GGA-PBEsol run on CoSn8 (P-62m), (10-10) surface, 20.8 Å film finished: work function = 4.27 eV